Calculated properties

trigonal Ti2Co3Ga in P-3m1, (10-10) surface, 3.5 Å film | DFT (PBEsol) | magnetization M 0.0 μB per atom
MnFe4PtNi4 in P4mm, (110) surface, 3.6 Å film | r2SCAN meta-GGA | magnetization M 2.0 μB per atom
monoclinic InMnF3 in C2/m, (100) surface, 16.2 Å film | DFT (PBEsol) (remark: not the ground state) | magnetization M 1.0 μB per atom
tetragonal Na3CrO4 in I-42m, (100) surface, 5.0 Å film | r2SCAN meta-GGA | magnetization M 0.1 μB per atom
tetragonal Mn2Fe5Al in I4/mmm, (100) surface, 5.8 Å film | r2SCAN meta-GGA | magnetization M 2.6 μB per atom
orthorhombic CrAl in Pnma, (010) surface, 4.1 Å film | DFT-LDA (remark: doubtful) | magnetization M 0.1 μB per atom
orthorhombic Gd2Pd4Si3Ge in Amm2 | HISS | magnetization M 1.4 μB per atom
trigonal SrCoAsO6 in P312 | r2SCAN meta-GGA | magnetization M 0.2 μB per atom
orthorhombic Mn2Fe2Co3 in Imm2 | r2SCAN meta-GGA | magnetization M 2.3 μB per atom
rhombohedral V3Ru2Fe2 in R-3m, (0001) surface, 5.9 Å film | r²SCAN+rVV10 (remark: doubtful) | magnetization M 0.3 μB per atom
tetragonal MnAl2Ga in P42/mnm | vdW-DF2 | magnetization M 0.2 μB per atom
tetragonal ErTiSi in P4/nmm, (001) surface, 7.5 Å film | DFT (PBEsol) | magnetization M 0.7 μB per atom
hexagonal terbium(III) oxide, (0001) surface, 5.8 Å film | HSE06 hybrid DFT | magnetization M 2.4 μB per atom
D019 Fe3Ge, (10-10) surface, 8.8 Å film | DFT (PBEsol) | magnetization M 1.5 μB per atom
hexagonal Ta3V3SiGe2 in P-62m | LDA (VWN) | magnetization M 0.2 μB per atom
rhombohedral RbSmSe2 in R-3m | BEEF-vdW | magnetization M 1.2 μB per atom